With r2SCAN+rVV10, we obtain for rhombohedral InGeTe2 (R-3m, No. 166) a bulk modulus of 53 GPa.
With DFT-r2SCAN, we obtain for orthorhombic WSb2O6 (Aea2, No. 41) a nearest neighbours (W–O) of 1.79 Å and a nearest neighbours (Sb–O) of 1.98 Å.
Calculations on orthorhombic Mn3Rh3Pt2 (Cmmm, No. 65) with DFT-r2SCAN yield an electrons per atom (filled shells, Mn 3d) of 5.5, a band centre from the Fermi level (filled shells, Mn 3d) of -2.99 eV, an electrons per atom (filled shells, Rh 4d) of 8.4, a band centre from the Fermi level (filled shells, Rh 4d) of -2.55 eV, an electrons per atom (filled shells, Pt 5d) of 9.0 and a band centre from the Fermi level (filled shells, Pt 5d) of -3.72 eV.
With r2SCAN+U+rVV10, we obtain for C20H28CoNa2O26 (P-1) a mean electron mass of 6.30 electron masses.
Calculations on Ca4NH5 (Immm) with DFT-r2SCAN yield a nearest neighbours (Ca–H) of 2.28 Å and a nearest neighbours (Ca–N) of 2.39 Å.
With r2SCAN shifted to the HSE06 gap, we obtain for KZr(HPO4)(PO4) (P2/c) an onset of direct absorption at 1 per μm of 6.25 eV, a calculated onset above band gap of 0.07 eV, an onset of direct absorption at 10 per μm of 6.61 eV, a direct absorption at 589 nm of 0.00 per μm and an efficiency of an ideal solar cell 0.5 μm thick by direct absorption of 0.0 %.
With DFT-r2SCAN, we obtain for tetragonal Sr3Zn2 (P4/mbm, No. 127) a plasma frequency of 2.73 eV, a rms Fermi velocity of 3.29 ×10⁵ m/s, a resistivity times mean free path of 23.4 ×10⁻¹⁶ Ω m², a lowest plasma frequency of 2.63 eV, a highest plasma frequency of 2.92 eV and a resistivity times mean free path along best axis of 19.2 ×10⁻¹⁶ Ω m².
With DFT-r2SCAN, we obtain for monoclinic Y6Pd2O (P21/c, No. 14) a calculated band gap of 0.00 eV.